crystal & symmetry & system & theory & remark & result \\
\hline
Al5 Ni2 & C2/c, #15 & - & r2SCAN meta-GGA & - & calculated band gap 0.00 eV \\
Co2Pt & Pnma & - & DFT (PBEsol) & - & calculated band gap 0.00 eV \\
Nb2WSi6 & C222 & - & r2SCAN meta-GGA & - & lattice constant a 4.719 Å; lattice constant b 8.250 Å; lattice constant c 6.531 Å; density 7.030 g/cm³; mean distance to the nearest neighbour 2.550 Å; mean distance from Si to its 14 nearest neighbours 2.826 Å \\
As1 Au1 Ca1 (112̄0) surface & P6̄m2, #187 & film 10.8 angstroms in thickness & DFT (PBEsol) & doubtful & work function 3.88 eV \\
Ag5 Pt3 & R3̄m, #166 & - & HSE12s & - & density of states within about 0.4 eV of the Fermi level 0.289 states/eV per atom \\
In3 Sn1 & P4/mmm, #123 & Ga substitutional on Sn, 1-in-8 replacement & HSE06 hybrid DFT & doubtful & density of states within about 0.4 eV of the Fermi level 0.418 states/eV per atom \\
MgNiP & P4/nmm & (100) surface, 7.5 Å film & r2SCAN meta-GGA & - & mean distance to the nearest neighbour 2.357 Å; distance between the film's outermost nuclei 5.841 Å; shortest distance between two atoms 2.188 Å \\
Be2 N2 Sr1 (100) surface & I4/mcm, #140 & film 11.2 angstroms in thickness & revTPSS & - & ionization energy 4.76 eV \\
Cu1 Nb3 Ru4 (100) surface & I4/mmm, #139 & film 11.0 angstroms in thickness & HISS & - & work function 4.64 eV \\
InGaTe2 & I4/mcm & - & HSE06 hybrid DFT & - & calculated band gap 0.00 eV \\
N5 Sc4 Ti1 (110) surface & I4/mmm, #139 & film 6.6 angstroms in thickness & HSE06 hybrid DFT & doubtful & work function 2.27 eV \\
B2 Ga3 N1 P4 & R3m, #160 & - & r2SCAN meta-GGA & - & energy of formation -0.25 eV/atom \\